Simulation summary

Formula & Symmetry & Case & Functional & Remark & Result \\
\hline
a-SiO2 with one OH per six Si and one extra La atom & - & charge 0, mean over cells' lowest sites & DFT (r2SCAN) & not checked against measurements; the glass is a bond-switching model & E_sol (ref. bulk La) -1.73 eV; E_sol (ref. free La atom) -5.66 eV \\
sapphire (aluminum(III) oxide) & - & hydrogen–germanium complex (H_i–Ge_Al), charge 0, C3 symmetry, atom: the defect's H, with 1 Ge as neighbours & DFT (r2SCAN) & - & largest principal self-force constant with all other atoms frozen 20.2 eV/Å²; on-site force constant along the intermediate principal axis (all other atoms fixed) 5.53 eV/Å²; self-force constant along the softest principal axis with the rest of the lattice frozen 5.51 eV/Å²; harmonic zero-point energy difference (H minus D) 85 meV \\
the gas-phase insertion Ti(CH3)Cl3 + SiH2 → Ti(SiH2CH3)Cl3 & - & - & ωB97X-D3(BJ) & - & entropy of reaction at 298 K and 1 bar -148.0 J/(mol K); reaction zero-point energy change ΔE_ZPE 19.3 kJ/mol \\
aqueous cleavage of the Si-Si bond of SiH3-SiH3 (a cluster model of silicon) by HF with acetic acid & - & 3 further explicit waters, etchant at 1 mol/L, its parts already together, direct path with no adduct & ωB97M-V/C-PCM//B3LYP-D4 & this method missed its lab check & overall free-energy barrier ΔG‡ (25 °C, largest climb from the reactants or any earlier minimum) 109.4 kJ/mol; log10 of the per-bond transition state theory rate in s⁻¹ at 25 °C with 1 M preformed etchant complex -6.4 \\
adsorbed SiF2 on Ir(211) & - & - & rev-vdW-DF2 & this method missed its lab check & ΔE_ads (negative for stable adsorption) -3.37 eV; ΔEf (vs. HF(g), SiH4(g), H2(g)) -4.46 eV \\
niobium monoarsenide (NbAs) & #109 & isolated 0.59 nm thick (001) slab, 4 atomic layers, unlike faces with the top one Nb-terminated, with 8.3 N atoms/nm² adsorbed in an ordered layer on the top face, 300 K, current along the less conductive in-plane <100> axis & DFT (r2SCAN) & not checked against measurements; for the clean film: magnetic here, unlike the bulk, perhaps spuriously & ballistic conductance ratio G/G_clean (same crystallographic direction) 2.20 \\
aqueous cleavage of the Si-O bond of Si(CH2SiH3)(OH)2-OSiH3 (a cluster model of a low-k film or a silane's monolayer) by OH⁻ & - & 3 further explicit waters, etchant at 1 mol/L, associative path & PBE0-D3(BJ)/SMD//B3LYP-D4 & this method missed its lab check; the change with temperature is unreliable & log10 of the pseudo-first-order Eyring rate constant per bond in s⁻¹ at 80 °C and 1 mol/L etchant 2.2 \\
the gas-phase abstraction Ru(C2H5)Cp(CO)2 + OH → Ru(C2H4)Cp(CO)2 + H2O & - & - & PBE0-D3(BJ)//ωB97X-D3(BJ) & the same calculation in ωB97M-V missed its lab check on activation energies & enthalpy of the doublet transition state relative to the separated reactants at 298 K -19.4 kJ/mol \\
clean amorphous InGaZnO4 & - & N atom (in C6H18N3Ti; bonded to 2 C and Ti, and to Zn of the surface; one of 2 alike) of reacted Ti(NMe2)4 (split into C6H18N3Ti (on O and Zn) and C2H6N (on Ga)), coverage 0.86 per nm² & PBEsol ΔSCF on r2SCAN+rVV10 geometries & not checked against measurements; one small patch, and a learned potential made the glass; other products may be lower & shift in nitrogen 1s binding energy from that of nitrogen bonded to 2 C and Ti in gaseous tetrakis(dimethylamino)titanium 1.75 eV \\
In-Ga-Zn oxide (amorphous, 1:1:4 metal atomic ratio) & - & O atom (bonded to 1 Ga and 3 Zn; 3.42 Å from the defect) at an O vacancy holding one H (charge +1; as H on metal; the missing O was bonded to 1 Ga and 2 Zn; nearest metals Ga at 1.7 Å, Zn at 1.9 Å, Zn at 2.9 Å, Ga at 3.4 Å and Zn at 3.4 Å) & DFT (r2SCAN) & not checked against measurements; a learned potential made the glass; without the cell's charged background, about 0.2 eV higher per unit of positive charge; with the core hole its sign may differ & O 1s binding energy shift without final-state effects, relative to the O average in the defect-free film -0.16 eV; O 1s binding energy shift without final-state effects, relative to the same atom in the absence of the defect 0.23 eV \\
the reaction Co(CO)3* → Co(CO)2* + CO* on Co(0001) & - & - & optB88-vdW//rev-vdW-DF2 & the same calculation in rev-vdW-DF2 missed its lab check; a ligand is bound by another atom than usual; the program warned about an electronic state & activation energy from the adsorbed reactant 0.18 eV \\
reaction [Ru(OH)4(H2O)2] + NH3 ⇌ [Ru(NH3)(OH)4(H2O)] + H2O in aqueous solution & - & - & PBE0-D3(BJ)/SMD//B3LYP-D4 with no outer waters & not checked against measurements, and ωB97M-V/SMD's mean absolute error on binding constants is 8.1 log units & logarithm of the equilibrium constant (log_10 K) at 25 °C 8.8 \\